DFT results

1. In4TeS5, two-dimensional structure: DFT (PBE) (remark: doubtful: the cell and its end members may not have kept one structure) ΔE_mix vs. isostructural 2D In2S3 and 2D In2Te3 40.88 meV/atom